Computed values

We ran rev-vdW-DF2 on the reaction C6H6* → cyclo[CCHCHCHCHCH]* + H* on Mo/N-terminated β-Mo2N(001) (remark: not checked against measurements) and found that its reaction energy at infinite separation of the adsorbed species is 0.46 eV.
We ran rev-vdW-DF2 on cyclo[CCCH2CHCCCHCH2](ads) → CCHCH2CCCH2CHC(ads) on Ir(211) (remark: not checked against measurements) and found that its reaction energy at infinite separation of the adsorbed species is -0.18 eV.
We ran optB88-vdW//rev-vdW-DF2 on the elementary step *SiH3OC(CH3)(CHC(CH3)(O)) → *SiH2OC(CH3)(CHC(CH3)(O)) + *H over Ru/Si-terminated RuSi(110) (CsCl type) (remark: not checked against measurements; a lower, chelated state may have been missed) and found that its reaction energy at infinite separation of the adsorbed species is -0.11 eV.
We ran r2SCAN+rVV10 on the reaction SiH2Cl2(g) → SiHCl2* + H* (dissociative adsorption) at two neighbouring rebonded atoms at a step's foot (bare Si and bare Si) on clean, stepped (001) surface of silicon (2×1, SB steps, rebonded edge) (4.73 nm² cell) (remark: not checked against measurements; a structure isn't fully relaxed; the steps were kept buckled, though a level form with spins is lower in some methods) and found that its ΔE_rxn from the separated reactants to the product is -2.55 eV.
When the reaction CH3C(C)OH* → CH3C(C)O* + H* on Ru(0001) is calculated with optB88-vdW//rev-vdW-DF2 (remark: not checked against measurements), the reaction energy at infinite separation of the adsorbed species is -0.16 eV.
When the surface step MoO2Cl2* + B* → MoO2Cl* + BCl* on the (111) face of molybdenum is calculated with RPBE//rev-vdW-DF2 (remark: this method puts whole depositions too far uphill), the reaction energy at infinite separation of the adsorbed species is 0.01 eV.
When the reaction SiHF2* → SiHF* + F* on Si-terminated CoSi2(111) is calculated with optB88-vdW//rev-vdW-DF2 (remark: not checked against measurements), the reaction energy at infinite separation of the adsorbed species is 0.31 eV.
When the reaction Hf(NEtMe)4 → C12H31HfN4* + H* (by C-H scission; Hf(NEtMe)4 = tetrakis(ethylmethylamido)hafnium) at a full inhibitor layer of acetylacetone (enol) (bound by Hacac → C5H7O2* + ½ H2; 2.7 per nm²) on clean Cu(111) (1.48 nm² cell) is calculated with optB88-vdW//r2SCAN+rVV10 (remark: not checked against measurements; a product has no bond to the surface, and might desorb; the inhibitors move aside, over an unknown barrier), the adsorbed-product state energy with respect to the isolated reactants is -0.06 eV.
When the etch step *Ti + *OH + HBr(g) → *Ti-Br + H2O(g) (HBr turning OH into H2O, with its Br going to Ti; once the site has reacted with 1 HBr) on bare tetragonal SrTiO3(001), TiO2-ended (1.21 nm² cell) is calculated with ωB97M-V//r2SCAN+rVV10 (remark: not checked against measurements; the reference surface relaxed to a lower form), the reaction energy at infinite separation of both reactants and products is -0.21 eV, the reaction energy from the separated reactants to the adsorbed products, before desorption is -0.99 eV and the E_des(product) is 0.78 eV.
When the reaction O-H* + Hf(NMe2)4 → O-Hf(NMe2)3* + HNMe2 (Hf(NMe2)4 = tetrakis(dimethylamido)hafnium) at a full inhibitor layer of acetic acid (bound by AcOH + OH* → C2H3O2* + H2O; 3.4 per nm²), less one molecule per cell, on amorphous SiO2 with 4.1 OH/nm² (1.45 nm² cell) is calculated with HSE06-D3(BJ)//r2SCAN+rVV10 (remark: not checked against measurements; one patch of a glass that a learned potential made; the slab has a lower form), the adsorbed-product state energy with respect to the isolated reactants is -2.29 eV and the reaction energy including product desorption, relative to the separated reactants is -1.46 eV.
We ran optB88-vdW//rev-vdW-DF2 on SiH2F2* → SiH2F* + F* on the Si/Ti-terminated C54-TiSi2(131) surface (lattice parameters a < b < c) (remark: not checked against measurements) and found that its reaction energy at infinite separation of the adsorbed species is -0.95 eV.
When the reaction N-H* + Hf(OiPr)4 → N-Hf(OiPr)3* + iPrOH (Hf(OiPr)4 = tetraisopropoxohafnium) on AlN(0001), with NH2 on three in four of the top Al atoms and NH3 on the rest (1.00 nm² cell) is calculated with optB88-vdW//r2SCAN+rVV10 (remark: not checked against measurements; the polar slab has an unscreened field), the adsorbed-product state energy with respect to the isolated reactants is -1.83 eV, the reaction energy including product desorption, relative to the separated reactants is -1.25 eV and the energy of desorption of the volatile product is 0.57 eV.
We ran optB88-vdW//r2SCAN+rVV10 on the reaction Ru(tmm)(CO)3 → Ru(tmm)(CO)2* + CO* (Ru(tmm)(CO)3 = tricarbonyl(trimethylenemethane)ruthenium) at a full inhibitor layer of acetic acid (bound by AcOH → C2H3O2* + ½ H2; 5.6 per nm²), less one molecule per cell, on bare TiN(100) surface (1.78 nm² cell) (remark: not checked against measurements) and found that its adsorbed-product state energy with respect to the isolated reactants is -0.23 eV.
When the decomposition of adsorbed Al(iPr-amd)I2 to adsorbed AlI2 and adsorbed N,N'-diisopropylacetamidinate on the CoAl(110) surface terminated by both aluminum and cobalt (iPr-amd: N,N'-diisopropylacetamidinate) is calculated with optB88-vdW//rev-vdW-DF2 (remark: this method puts whole depositions too far uphill; an adsorbate has partly split; a bond is so stretched that an adsorbate may be little more than its pieces), the reaction energy at infinite separation of the adsorbed species is 0.95 eV.
We ran RPBE//rev-vdW-DF2 on the MoI4 + SiCl3 → MoI3 + SiCl3I reaction with all species adsorbed on Si-terminated Mo3Si(110) (remark: this method puts whole depositions too far uphill; an adsorbed state has a lower form, perhaps behind a barrier) and found that its reaction energy at infinite separation of the adsorbed species is 0.40 eV.
When the reaction [C2F3O2]* + MoO2Cl2 → Cl* + [C2F3O2]MoO2Cl* at a full inhibitor layer of CF3COOH (bound by CF3COOH + OH* → C2O2F3* + H2O; 3.6 per nm²), less one molecule per cell, on amorphous Al2O3 with 7.2 OH/nm² (1.11 nm² cell) is calculated with rev-vdW-DF2//r2SCAN+rVV10 (remark: not checked against measurements; in the adsorbed product the ligand only bridges to the surface; one patch of a glass that a learned potential made; the slab has a lower form), the adsorbed-product state energy with respect to the isolated reactants is 0.42 eV.